Calculated properties

PtNiLaSb2 [No. 129]
functional: r²SCAN
number of electrons in occupied 5d states per Pt atom: 9.1
occupied Pt 5d band center relative to the Fermi level: -3.49 eV
number of electrons in occupied 5s states per Sb atom: 1.6
occupied Sb 5s band center relative to the Fermi level: -10.16 eV
number of electrons in occupied 5p states per Sb atom: 3.4
occupied Sb 5p band center relative to the Fermi level: -3.95 eV

YCoFeO5 [P21/c]
functional: HSE
computed direct band gap: 1.91 eV

BaCoAl$_{4}$ [No. 51]
functional: r²SCAN
average Bader volume of Ba: 28.2 Å3
average Bader volume of Co: 32.3 Å3
average Bader volume of Al: 15.7 Å3

ScZr4N4 [I4/m]
functional: r²SCAN
absorptive part of the interband relative permittivity at 3 eV: 6.2
absorptive part of the interband relative permittivity at 5 eV: 5.0